Calculated properties

| Compound | Space group | Case | experiment | Theory | Remark | Result |
|---|---|---|---|---|---|---|
| (010) InGa₄As₃Sb₂ surface | Cm | 8.4 Å slab | - | LDA | - | electron affinity (EA) 4.1 eV |
| hexagonal tantalum disilicide | - | - | formation enthalpy = -0.4118 eV/atom (298 K) | vdW-DF2 | doubtful: it includes the strain energy of another functional's geometry | formation energy 0.0 eV per atom |
| (100) PtPdSi₂ surface | Pmn2₁ | 7.1 Å slab | - | PBEsol | - | workfunction 4.9 eV |
| (110) FeCoNi₂B₂ surface | Fmm2 | 5.4 Å slab | - | LDA | - | average DOS within approximately ±0.2 eV of the Fermi level 0.982 states/eV per atom; degree of spin polarisation around EF -46.33 %; largest local magnetic moment (spin contribution) 2.691 μ_B |